orthorhombic Cs₂TiF₅ [Pmmm]; r²SCAN+U shifted to the HSE06 gap; n (E ∥ a, λ = 589 nm): 1.46; n (E ∥ b, λ = 589 nm): 1.48; refractive index n_c at 589 nm: 1.48
Ba4AsH5 [C2/m]; r²SCAN+rVV10 shifted to the HSE06 gap; refractive index (589 nm, 28° from c): 2.49; n (E ∥ b, λ = 589 nm): 2.61; refractive index at 589 nm for light polarized at 42° to a: 2.66
monoclinic RbTl₂BSe₃ [P2₁/m]; r²SCAN+rVV10 shifted to the HSE06 gap; refractive index (589 nm, 41° from c): 2.66; refractive index at 589 nm for light polarized at 47° to a: 3.01; n (E ∥ b, λ = 589 nm): 3.43
Ni2PdF8 [C2/m]; r²SCAN+U shifted to the HSE06 gap; refractive index (589 nm, 7° from c): 1.82; n (E ∥ b, λ = 589 nm): 2.04; refractive index n for 589 nm light polarised nearly normal to the b–c plane: 2.07